{"compound": "Y3Rh3Ga8", "space_group": "Immm", "method": "r2SCAN", "B0 [GPa]": 105}
{"compound": "orthorhombic La3AlSe2", "space_group": "Immm", "method": "r²SCAN+rVV10", "B0 [GPa]": 62}
{"compound": "MnO(PO4)", "space_group": "C2/c", "method": "r²SCAN+U", "B0 [GPa]": 87}
{"compound": "rhombohedral V2Cr2Al", "space_group": "R-3m", "method": "r2SCAN", "B0 [GPa]": 99}
{"compound": "Sc10As3P3", "space_group": "P-62m", "method": "r2SCAN", "B0 [GPa]": 100}
{"compound": "tetragonal YCo2Al2B", "space_group": "P4/mmm", "method": "r2SCAN", "B0 [GPa]": 136}
{"compound": "Ag2HgSiSe2S2", "space_group": "C2", "method": "r2SCAN", "B0 [GPa]": 49}
{"compound": "tetragonal Zn3GaAl12", "space_group": "P4/mmm", "method": "r2SCAN", "B0 [GPa]": 88}
{"compound": "triclinic Ti4Nb2Mo", "space_group": "P-1", "method": "r2SCAN", "B0 [GPa]": 141}
{"compound": "hexagonal Mg3AgAl3Ge2", "space_group": "P-62m", "method": "r2SCAN", "B0 [GPa]": 75}
{"compound": "triclinic C28H22Cl4N2Pt", "space_group": "P-1", "method": "r²SCAN+rVV10", "B0 [GPa]": 11}
{"compound": "orthorhombic Ba4TeSe2S", "space_group": "Imma", "method": "r²SCAN+rVV10", "B0 [GPa]": 39}
{"compound": "tetragonal Y3AgIn2", "space_group": "P4/mmm", "method": "r2SCAN", "B0 [GPa]": 65}
{"compound": "Sr3Mg2Ag7", "space_group": "R-3m", "method": "r2SCAN", "B0 [GPa]": 51}
{"compound": "tetragonal PtCu", "space_group": "P4/mmm", "method": "r2SCAN", "B0 [GPa]": 215}
{"compound": "tetragonal Y4CuAl3", "space_group": "P4/mmm", "method": "r2SCAN", "B0 [GPa]": 68}